Crystal	Space group	System	Functional	Remark	Surface energy per unit area [J m⁻²]
TiPdGe	P-62m	(10-10) surface, 9.5 Å film	SevenNet-0 (machine-learned potential)	-	1.39
β-LiPb(110)	No. 221	22.7 Å film	r²SCAN	doubtful: it includes the strain energy of another functional's geometry	0.49
C40 vanadium disilicide(0001)	-	12.6 Å film	PET-OMat-S (machine-learned potential)	-	1.98
ordered Mg0.4Zn0.6Te(010)	No. 160	4.4 Å film	PBE+D3	-	0.38